Computed values

When RhCu2In (Cmmm, #65) is calculated with HISS, the density of states within about 0.4 eV of the Fermi level is 0.179 states/eV per atom.